Calculated properties

[PBEsol] AgCu2MnSe4 in P1: volume per atom = 21.0 Å³ per atom